First-principles data

thermal atomic layer deposition of Mo on Mo(111) using Mo((CH$_{3}$)$_{3}$CN)2(N(CH$_{3}$)$_{2}$)2 followed by CH$_{3}$OH, doses: 10 Pa for 2 s then 100 Pa for 10 s, with 5 s purges; a mean-field microkinetic model on RPBE//rev-vdW-DF2 (worse than guessing on published processes) (remark: this model missed its lab check; the model has no sink for the precursor's carbon, so any that stays limits growth; no growth of Mo, with solid C favoured; that may be false, as this functional puts deposition too far uphill); net Mo GPC at 100 °C 0.00 atoms/nm²